Computed values

DFT-HSE06 gives a complex of a missing O atom and Zr-site Ca in m-ZrO₂ (charge -1, spin 1/2, on the O site with 3 Zr at a mean 2.09 Å, about C1 symmetry, nucleus: Zr with 7 O at 2.06 to 2.27 Å, 3.4 Å from the atom with the most spin) (remark: hardly checked against measurements for such a metal; the orbital term is left out, and may be large; the isotropic part lacks core polarization) a ⁹¹Zr dipolar hyperfine term T (A∥ = a_iso + 2T) of 0.45 MHz.

DFT-HSE06 predicts that a complex of a missing Si atom and a missing O atom in tetragonal ZrSiO₄ [I4₁/amd, #141] (charge -1, spin 1/2, about C1 symmetry, nucleus: Zr with 8 O at 2.07 to 2.28 Å, 2.07 Å from the atom with the most spin) (remark: this charge is never the stable one; the isotropic part lacks core polarization) has a ⁹¹Zr dipolar hyperfine term T (A∥ = a_iso + 2T) of -2.98 MHz.

r2SCAN on HSE06 geometries predicts that La on Hf's site next to a vacancy of O in HfZrO4 [Pc] (polar orthorhombic phase, Hf and Zr in alternate (001) planes, charge -2, spin 1/2, on the O site with 2 Hf and 1 Zr at a mean 2.11 Å, about C1 symmetry, nucleus: Zr with 6 O at 2.05 to 2.38 Å, 5.06 Å from the atom with the most spin) (remark: hardly checked against measurements for such a metal; the orbital term is left out, and may be large; the isotropic part lacks core polarization; in a test radical the isotropic part was over 25% off the all-electron value) has a ⁹¹Zr dipolar hyperfine term T (A∥ = a_iso + 2T) of 1.47 MHz.